First-principles data

Q: What does LDA on r2SCAN+rVV10 geometries give for a polar o-phase (Pca21) Hf0.5Zr0.5O2 (111) film with 6 layers of metal ions and vacuum on both sides (polar axis c, Hf and Zr in alternate planes, with 1 × (OH⁻ added on the positive face and H⁺ added on the negative face), doped with 1 Ti for Hf per 45 Å² cell, dopants in the outermost cation layer at the polarization's negative face) (remark: the same calculation in r2SCAN+rVV10 missed its lab check)?
A: The segregation energy ΔE_seg with respect to the slab's middle layers (negative values favour segregation) is -0.257 eV per Ti.